compound; symmetry; case; functional; remark; result; observed
Pt₃Cd₃Ga₂; Pmm2; at 4 GPa; RPBE; -; theoretical band gap 0.0 eV; -
NiTi₂S₂Se₂; Cm; -1% uniaxial strain along [100]; PBEsol; -; volume 16 Å³/atom; -
ordered TiSi₀.₅Ge₀.₅; Pmmm; +2.4% biaxial strain in the (100) plane; PBE; -; volume 16 Å³/atom; -
WMo; Cmmm; -1% biaxial strain in the (010) plane; PBE; -; volume 16 Å³/atom; -
GeSi₂O₆; C222; -; PBE; -; "lattice constant a 5.197 Å; lattice constant b 9.141 Å; lattice constant c 5.725 Å; density 2.745 g/cm³; mean distance to the nearest neighbour 1.647 Å; shortest distance from O to its first shell of neighbours 1.630 Å"; -
4H-SiC; P63mc; -1.6% biaxial strain in the (11-20) plane; PBEsol; -; "lattice constant a 3.051 Å; lattice constant c 9.933 Å; density 3.288 g/cm³; mean distance to the nearest neighbour 1.867 Å; shortest distance from Si to its first shell of neighbours 1.866 Å; longest distance from Si to its first shell of neighbours 1.880 Å"; "unstrained SiC (4-layer polytype, P63mc): density 3.21 g/cm³ (ceramic, sintered, mixed 4H/6H, powder with 0.6 wt% O); unstrained SiC (4H, P63mc): a = 3.081, c = 10.085 Å"
Cs₃CuF₅; P4/mbm; +3% uniaxial strain along [110]; r2SCAN; -; theoretical band gap 2.3 eV; -
PrMn₂Ge₂C; P4/mmm; -; MACE-MPA-0 (machine-learned potential); -; elastic constant C44 62.22 GPa; -
ordered K₀.₅Rb₀.₅YCdAs₂; Cm; +3% biaxial strain in the (001) plane; PBEsol; doubtful; electron effective mass 0.35 m_e; -
ordered Sn₀.₀₆₂₅Si₀.₄₃₇₅Ge₀.₅; Cm; -; GFN1-xTB (tight binding); doubtful; electron effective mass 0.32 m_e; -
CrTaNb4N6; P3m1; on the lattice of TiTaNb4N6; PBE; -; "mean distance to the nearest neighbour 2.212 Å; mean distance from the Cr site to its 6 nearest neighbours 2.143 Å"; -
Sc₅InN₆; C2/m; +3% biaxial strain in the (001) plane, other dimensions held; PBEsol; -; "mean distance to the nearest neighbour 2.239 Å; shortest distance from Sc to its first shell of neighbours 2.205 Å; longest distance from Sc to its first shell of neighbours 2.337 Å"; -
ScPb₂TaO₆; Amm2; +2% biaxial strain in the (001) plane; PET-OMat-S (machine-learned potential); -; volume 15 Å³/atom; -
Pd₂Si; Pnnm; -; PBEsol; -; formation energy -0.5 eV/atom; Pd2Si (P-62m): formation enthalpy -240.2 kJ/mol
HfZr2O6; I4/mmm; at 6 GPa; PBE; -; "lattice constant a 3.583 Å; lattice constant c 15.20 Å; density 7.777 g/cm³; mean distance to the nearest neighbour 2.191 Å; shortest distance from O to its first shell of neighbours 2.188 Å; longest distance from O to its first shell of neighbours 2.198 Å"; -
GaAl2PAs2; Cm; -; GFN1-xTB (tight binding); -; lowest optical phonon at the zone centre (negative if imaginary) 66.11 cm⁻¹; -